{"formula": "Rb3V5O14", "sg": "P31m", "xc": "r2SCAN meta-GGA", "density [g/cc]": 3.50, "signed distance to the hull of all other phases (positive above) [meV/atom]": -15, "crystal binding energy relative to isolated atoms [eV atom⁻¹]": 5.52}